First-principles data

formula, system, functional, shortest bond length from Mn to the ligand's phenolic O [Å], longest bond length from Mn to the ligand's phenolic O [Å], Mn–O(hydroxo) bond length [Å], d_min(Mn–OH2) [Å], largest Mn–O_w bond distance [Å]
[Mn(C6H4O2)(OH)(H2O)2]⁻(aq), "distorted trigonal bipyramidal, sextet, ligand bound by 2 phenolic O; ligand, in any protonation state: catecholate", B3LYP-D4/C-PCM with no outer waters, 2.092, 2.111, 2.020, 2.275, 2.321